initially clean ZrN(100) after adsorption of 9.5 Cl atoms per nm², surface unit cell of 0.84 nm² by r²SCAN+rVV10 (remark: from a provisional projection) => ⟨ICOHP⟩ of Cl–Zr bonds, added Cl bound to 1 Zr -5.73 eV, ICOBI bond index of the Cl–Zr bonds, averaged over added Cl with Zr coordination number 1 1.03